Computed values

compound; case; functional; remark; result
solid Ag(C8H23Si3)(C11H20N2) (C8H23Si3 has SMILES CC[Si-]([Si](C)(C)C)[Si](C)(C)C, C11H20N2 has SMILES CC(C)(C)n1[c-][n+](C(C)(C)C)cc1); crystal of discrete molecules packed in P-1, 2 f.u. in the primitive cell; r2SCAN+rVV10//rev-vdW-DF2; "the same calculation in rev-vdW-DF2 missed its lab check on differences between like compounds; melting and decomposition are ignored; a very soft mode may overstate the entropy and pressure"; "log10 of the vapor pressure in Pa (25 °C) -7.2; log10 of the vapor pressure in Pa (125 °C) -0.5; log10 of the vapor pressure in Pa (175 °C) 1.8; log10 of the vapor pressure in Pa (225 °C) 3.5; sublimation temperature at a vapor pressure of 1 Torr 458 K"
solid CH3GeNO (SMILES O=C=[N][GeH3]); molecular crystal, space group Pnma, 4 formula units per primitive cell; PBE0-D4//rev-vdW-DF2; "the same calculation in rev-vdW-DF2 missed its lab check on differences between like compounds; melting and decomposition are ignored"; "log10 of the vapor pressure in Pa (-125 °C) -3.9; log10 of the vapor pressure in Pa (-75 °C) 0.8; log10 of the vapor pressure in Pa (-25 °C) 3.6; log10 of the vapor pressure in Pa (25 °C) 5.4; sublimation temperature at a vapor pressure of 1 Torr 219 K"
solid Zr(C7H7)(C5H4Me) (C7H7 has SMILES C1=CC=C[CH-]C=C1); molecular crystal, space group P21/c, 4 formula units per primitive cell; rev-vdW-DF2; "this method missed its lab check on differences between like compounds; melting and decomposition are ignored; this method overstates metal-organics' vapor pressures, on average over tenfold; a very soft mode may overstate the entropy and pressure; this functional's sublimation energies depend on the pseudopotentials"; "log10 of the vapor pressure in Pa (25 °C) -1.9; log10 of the vapor pressure in Pa (75 °C) 0.7; log10 of the vapor pressure in Pa (125 °C) 2.5; log10 of the vapor pressure in Pa (175 °C) 4.0; sublimation temperature at a vapor pressure of 1 Torr 386 K"
solid Ni(C5H5)2; molecular crystal, space group P21/c, 2 formula units per primitive cell, an ordered model of a disordered crystal; rev-vdW-DF2; "this method missed its lab check on differences between like compounds; melting and decomposition are ignored; this method overstates metal-organics' vapor pressures, on average over tenfold; this functional's sublimation energies depend on the pseudopotentials"; "log10 of the vapor pressure in Pa (0 °C) -0.4; log10 of the vapor pressure in Pa (25 °C) 0.8; log10 of the vapor pressure in Pa (50 °C) 1.9; log10 of the vapor pressure in Pa (100 °C) 3.5; sublimation temperature at a vapor pressure of 1 Torr 330 K"